Compound, Symmetry, Case, Method, Remark, Result
orthorhombic Ba2PtSi, "Amm2, orthorhombic", "Cs dopant on a Ba site (CsBa) (next to 6 Ba, 3 Pt and 4 Si), 1 in 16", DFT (PBEsol), -, DOS within ~0.4 eV of EF 0.624 states/eV per atom
hexagonal CuAg3, "P6_3/mmc, hexagonal", -, optB88-vdW, -, DOS within ~0.4 eV of EF 0.299 states/eV per atom; mixing energy relative to Ag and Cu in the P63/mmc structure 77.66 meV/atom
tetragonal LaSc2Ga2, "I4/mmm, tetragonal", "neutral La vacancy (VLa), 25-atom cell", r2SCAN+rVV10+SOC, -, DOS within ~0.4 eV of EF 0.987 states/eV per atom
Sc4As3Se, Cmmm, "Te substituting for Se, 1 in 4", r2SCAN+D3(BJ)-ATM, -, DOS within ~0.4 eV of EF 0.263 states/eV per atom
Y8C2Bi3Sb, Amm2, -, HSE06 hybrid DFT, -, DOS within ~0.4 eV of EF 0.610 states/eV per atom
hexagonal BaTiBi3, "P6_3/mmc, hexagonal", "Rb dopant on a Ba site (RbBa), 1 in 6", DFT (PBEsol), -, DOS within ~0.4 eV of EF 0.653 states/eV per atom
tetragonal LaCrFeP2, "I-4m2, tetragonal", -, r2SCAN meta-GGA, -, DOS within ~0.4 eV of EF 0.441 states/eV per atom; spin polarisation near the Fermi level -7.00 %; largest local magnetic moment (spin contribution) 1.974 μ_B
trigonal Co3Si2, "P-3m1, trigonal", "Sb dopant on a Si site (SbSi), 1 in 12", optB86b-vdW, -, DOS within ~0.4 eV of EF 0.479 states/eV per atom
PtCoO2 delafossite, -, "Te dopant on a Co site (TeCo), 1 in 7", r2SCAN meta-GGA, -, DOS within ~0.4 eV of EF 0.417 states/eV per atom
1T-PtSe2, -, -, HSE06+D3(BJ), -, DOS within ~0.4 eV of EF 0.133 states/eV per atom
trigonal TiTaNb, "P3m1, trigonal", -, r2SCAN meta-GGA, -, DOS within ~0.4 eV of EF 1.356 states/eV per atom
rhombohedral Sr2CuSi, "R3m, rhombohedral", "Ca dopant on a Sr site (CaSr) (site 2 of 2), 1 in 26", HISS, doubtful: the cell isn't fully relaxed, DOS within ~0.4 eV of EF 0.498 states/eV per atom